Computed values

| Compound | Case | Method | Remark | Gibbs energy of the seventh transition state relative to the separated reactants (Sn-O forms, Si-Sn breaks, O-O breaks and 3 H transfers, 25 °C) [kJ/mol] |
|---|---|---|---|---|
| the aqueous oxidation of the Si-Sn bond of SiF3-SnH3 (a cluster model of SiGeSn) by HO2⁻ | 3 further explicit waters, etchant at 1 mol/L, multistep oxidation | LC-ωPBE-D3(BJ)/SMD//B3LYP-D4 | this method missed its lab check | 3.0 |